Calculated properties

crystal, system, method, largest harmonic wavenumber [cm⁻¹]
[RuO(H2O)5]²⁺ complex in water, "octahedral coordination, spin triplet", B3LYP-D4/C-PCM with no outer waters, 3804